Simulation summary

Li3Sc2S4Cl (R-3m, no. 166); HSE; computed direct gap E_g^dir 3.67 eV